compound  space group  case  theory  remark  result
amorphous mixed oxide of indium, gallium and zinc in the atomic proportions 1:3:6  -  O atom (of a hydroxyl; neighbours Ga at 1.89 Å (which has 4 O), Zn at 2.00 Å (4 O); H at 0.969 Å; 0.97 Å from the defect) at interstitial H (charge +1; as a hydroxyl; nearest metals Ga at 2.4 Å, Zn at 2.4 Å, Ga at 2.6 Å, In at 2.9 Å and Ga at 3.1 Å)  LAK with a full core hole on r2SCAN geometries  such values missed their lab check; a learned potential made the glass  shift of the onset of the O K-edge absorption (relative to the same atom without the defect) 2.13 eV; shift of the centroid of the O K-edge absorption (relative to the same atom without the defect) 0.88 eV
amorphous mixed oxide of indium, gallium and zinc in the atomic proportions 3:1:1  -  O atom (bonded to 4 In; 2.57 Å from the defect) at an O vacancy (charge +2; the missing O was bonded to 4 In; nearest metals In at 2.3 Å, In at 2.4 Å, In at 2.5 Å, In at 2.6 Å and In at 3.6 Å)  HSE06 on r2SCAN geometries  such values missed their lab check; a learned potential made the glass  quadrupole coupling C_Q of ¹⁷O -2.32 MHz
SiH2(NMe2)2 adsorbed on Si0.5Ge0.5(100)-(2×1), with one H on each dimer atom  -  undissociated, 0.82 molecules/nm²  r2SCAN+rVV10  not checked against measurements; one random arrangement of the alloy  adsorption energy (negative if bound) -0.51 eV
gas-phase reaction Zn(iPr)Cl → ZnHCl + propene  -  -  transition-state theory on CCSD(T)//PBE0-D3(BJ)  not checked against measurements  log10 of the high-pressure rate constant in s⁻¹ (200 °C) -10.7; log10 of the high-pressure rate constant in s⁻¹ (300 °C) -6.4; log10 of the high-pressure rate constant in s⁻¹ (400 °C) -3.4
amorphous HfO2 with a surface OH density of 6.7 nm⁻²  -  N atom (bonded to 2 H and C, and to Hf of the surface) of intact adsorbed BuNH2, adsorbed at a surface density of 0.84 × 10¹⁴ per cm²  HSE06 ΔSCF on r2SCAN+rVV10 geometries  not checked against measurements; one small patch, and a learned potential made the glass  core-level N 1s binding-energy shift (relative to N bonded to 2 H and C in gaseous BuNH2) -0.22 eV
β-Si3N4(0001) with NH2 and NH coverages of 6.0 and 6.0 nm⁻²  -  band of the Si-N stretch of NH2 bonded to Si (mixed with the motion of the slab's own bonds; 3 modes per cell) at the reacting site after the step N-H* + MoF6 → N-MoF5* + HF, simulation cell of 1.5 nm²  PBEsol  the product may have lower forms  mean length of the stretching bonds 1.722 Å
Gd,Ti-codoped polar orthorhombic (Pca2_1) ZrO2 with Gd on 6.25% and Ti on 3.12% of the cation sites and compensating vacancies on 1.56% of the O sites  -  at zero stress, single quasirandom Zr29Gd2TiO63 supercell without domain walls, tensor axes: 1 long axis, 3 along P (P = 0 in fluorite)  HSE06  not checked against measurements; uncertain, as one strain is very soft  piezoelectric constant d33 -3.0 pm/V; piezoelectric constant d31 -10.5 pm/V; piezoelectric constant d32 -4.0 pm/V; piezoelectric constant d15 -6.4 pm/V; piezoelectric constant d24 8.2 pm/V
RhCl(PF3)2* on CH3-precovered Rh(111), 6.4 CH3 nm⁻²  -  A = 1.57 nm²  r2SCAN+rVV10//rev-vdW-DF2  the same calculation in rev-vdW-DF2 missed its lab check on clean surfaces; it may split as it lands; the slab's lower magnetic state isn't used  change in adsorption energy from the clean surface (positive if weaker) 0.78 eV
the gas-phase dissociative ionization e⁻ + AlFBr → AlF⁺ + Br + 2 e⁻  -  -  ωB97M-V//ωB97X-D3(BJ)  not checked against measurements  thermochemical threshold energy at 0 K 11.74 eV
clean p(2×2)-reconstructed Si(100) surface with buckled dimers  -  etch step (*Si)2(*SiF)SiF → (*Si)2SiF2 + *Si (F moving from its neighbour; once the site has reacted with 1 F2), cell area 1.18 nm²  rev-vdW-DF2//r2SCAN+rVV10  not checked against measurements  reaction energy 1.41 eV
hexafluoroacetylacetone (enol) adsorbed on Co(0001), with a full layer of H in fcc hollows  -  undissociated, 1.19 molecules/nm²  r2SCAN+rVV10  not checked against measurements  adsorption energy (negative if bound) -0.67 eV
O2 interstitial in amorphous Ga2O3  -  at a void-edge site hosting molecular O2 (S = 1) at q = 0, neither O coordinated to a metal, EF = EC, O2 gas reference  DD-PBE0  a learned potential made the glass; not checked against measurements, and a related check on crystals missed; without dispersion; one site in one model  formation energy (charge 0) 0.57 eV; formation energy (charge -1) -1.04 eV; formation energy (charge -2) -2.33 eV
clean RuAl(110)  -  C atom (bonded to 3 H and C; 4.0 Å above the adsorbate-free surface's top heavy atom) of intact adsorbed Si(OEt)4, adsorbed at a surface density of 1.00 × 10¹⁴ per cm²  PBEsol ΔSCF on r2SCAN+rVV10 geometries  its lab check passed, but had no case like this; at best metastable, as a reacted form is lower; the hole is probably overscreened in this small cell; a charge-transfer final state, so the main line may lie higher  core-level C 1s binding energy (from the Fermi level, calibrated to one measured line) 284.99 eV
periclase (magnesia)  -  vanadium substituting for Mg, charge state 0, 3 unpaired spins  HSE06  -  distance from V to O (the 6 nearest O) 2.14 Å; stretching force constant between V and O (the 6 nearest O) 4.6 eV/Å²
gaseous CH2FCHF2  -  name: 1,1,2-trifluoroethane  ωB97M-V//ωB97X-D3(BJ)  -  change in the cation's energy on relaxing from the neutral's geometry -1.12 eV
hydrogenated amorphous silicon carbonitride (a-SiCN:H, 39 at.% H, Si36N22C28H54 cell)  -  reaction Si-CH3 + HF → Si-F + CH4 of one molecule with one Si-CH3 bond, mean from a sample of 3 typical bonds  PBE0-D3(BJ) on r2SCAN+rVV10 geometries  barely checked against measurements; the glass is a bond-switching model; probably about 0.2 eV too low, to judge by coupled cluster on molecules  transition-state energy (relative to the free gas and the empty glass) 1.59 eV; activation barrier (from the molecule's lowest state beside the bond) 1.77 eV
cleavage of the Si–H bond in SiH2(SiH3)-H (Si cluster model) by aqueous OH⁻  -  plus 3 explicit H2O, etchant conc. 1 M, proceeding associatively  PBE0-D3(BJ)/SMD//B3LYP-D4  this method missed its lab check; in ωB97M-V/SMD it lies below a neighboring minimum, so is no barrier from that side  Gibbs energy of the third transition state relative to the separated reactants (H transfer, 25 °C) 48.1 kJ/mol
molybdenum monophosphide  No. 187  free-standing 3.98 nm thick (0001) film, 25 atomic layers, Mo-terminated on both sides, T = 300 K, transport along [11-20]  PBEsol on rescaled r2SCAN geometries  not checked against measurements  ballistic conductance per width 31.0 G₀/nm; ballistic conductance per cross-sectional area 0.609 ×10¹⁵ S/m²; ratio to the bulk's ballistic conductance per area 0.969; ratio to the bulk's conductivity (at the same constant relaxation time) 0.740
Al2O3 on (001)-oriented Si  -  O atom (bonded to 3 Al at 1.77 to 1.94 Å; 2.7 Å into the amorphous Al2O3 from the interface) in a stack  r2SCAN ΔSCF on HSE06 geometries  atoms' shifts narrowly missed their lab check; one small model of the interface  core-level O 1s binding-energy shift (relative to the mean line inside the amorphous Al2O3) -0.41 eV
adsorbed SiH2SiH2 on Si–Ti-terminated C54-TiSi2(131) (lattice constants ordered a < b < c)  -  -  optB88-vdW//rev-vdW-DF2  the same calculation in rev-vdW-DF2 missed its lab check; some starts fell apart, so it may be short-lived  formation energy (against SiH4(g) and H2(g)) -1.41 eV
gas-phase reaction Si(OiPr)4 → Si(OiPr)3 + OiPr  -  -  r2SCAN-D4//PBE0-D3(BJ)  not checked against measurements  bond dissociation enthalpy at 298 K 496.7 kJ/mol
amorphous InGaZnO4 of low density (5.53 g/cm³)  -  O atom (bonded to 2 Ga and 1 Zn; 2.72 Å from the defect) at interstitial H (charge -1; as H on metal; nearest metals Zn at 1.6 Å, Zn at 2.0 Å, Zn at 2.6 Å, Ga at 3.1 Å and Ga at 3.2 Å)  LAK on r2SCAN geometries  such values missed their lab check; a learned potential made the glass; usually not the lowest form at this charge  quadrupole coupling C_Q of ¹⁷O -4.92 MHz
V_O plus 2 N replacing 2 neighboring O, near the a-Al2O3/a-InGaZnO4 heterointerface  -  a-Al2O3 side of interface 1, d = 0.6 Å  HSE06  one site in one model; this method missed its lab check  isotropic N-14 hyperfine coupling of the atom with the most spin (charge state +1) 31.6 MHz
Ba4Hf3O10 member of the Ruddlesden-Popper homologous series  -  unstressed I4/mmm structure  r2SCAN+rVV10  not checked against measurements  share of O in the valence band edge 0.99; share of Hf in the conduction band edge 0.88; share of Ba in the conduction band edge 0.08
gas-phase dissociation n-C3F7OCF=CF2 → CF2OCFCF2 + C2F5  -  parent molecule: perfluoro(propyl vinyl ether)  r2SCAN-D4//ωB97X-D3(BJ)  not checked against measurements  bond dissociation energy at 0 K 3.54 eV
wz-ZnO with Al and compensating vacancies on 8.33% and 4.17% of the cation lattice sites, respectively  -  unstressed single-domain crystal, disorder represented by a single Zn42Al4O48 quasirandom cell  PBEsol  not checked against measurements  piezoelectric constant e33 1.24 C/m²; piezoelectric constant e31 -0.60 C/m²; piezoelectric constant e15 -0.47 C/m²; piezoelectric constant e31,f of a clamped film -1.20 C/m²
an extra Ir atom in amorphous TaB2  -  relaxed from the largest voids, mean over sites  r2SCAN  a learned potential made the glass  Bader charge of Ir (at the easiest hop's saddle) -0.91 e; Bader volume of Ir (at the easiest hop's saddle) 17.8 Å³; magnetic moment of Ir (at the easiest hop's saddle) 0.0 μB; distance from Ir to its nearest atom (at the easiest hop's saddle) 2.09 Å
O atom loss from gaseous MoOBr4 to form MoBr4  -  -  PBE0-D3(BJ)//ωB97X-D3(BJ)  not checked against measurements  bond dissociation energy at 0 K 4.37 eV
monoclinic (P21/c) ZrO2 with Ga on 12.5% of the cation sites and F on 6.25% of the anion sites  -  stress-free, one quasi-random Zr28Ga4O60F4 cell  LDA  not checked against measurements  mean optical permittivity 5.04
tetragonal (P42/nmc) ZrO2 with Y on 12.5% of the cation sites and compensating vacancies on 3.12% of the O sites  -  clamped to the polar phase's (111) plane at -2% biaxial strain, in its own lowest orientation, one quasi-random Zr28Y4O62 cell  PBEsol  not checked against measurements; the tetragonal cell is distorted, and is tetragonal only on average  calculated band gap (counting any defect levels) 3.88 eV
SiBrI(ads) → SiI(ads) + Br(ads) on Si-terminated tetragonal WSi2(112)  -  -  harmonic transition-state theory on rev-vdW-DF2  this method missed its lab check on barriers  log10 of the forward rate constant in s⁻¹ (200 °C) 9.7; log10 of the forward rate constant in s⁻¹ (300 °C) 10.2; log10 of the forward rate constant in s⁻¹ (400 °C) 10.5; log10 of the backward rate constant in s⁻¹ (300 °C, per site at unit coverages) 7.3
non-polar orthorhombic (Pbcn) HfO2 with Ce on 12.5% of the cation sites, with the dopants clustered on neighbouring sites  -  stress-free, Hf28Ce4O64 cell  r2SCAN+rVV10  -  volume per cation site 36.91 Å³